First-principles data

one N atom replacing one O atom in a-InGaZnO4 cooled at a rate of 3 K ps⁻¹ (at an O site originally bonded to Ga at 1.89 Å, Ga at 1.89 Å, Ga at 1.92 Å) was studied in HSE06 (relaxed in HSE06) (remark: a learned potential made the glass; not checked against measurements, and a related check on crystals missed; the RPA puts such levels lower in energy; one site in one model; includes a lasting rearrangement of the glass), where its (+1/-1) level's depth below the conduction band minimum equals 0.83 eV.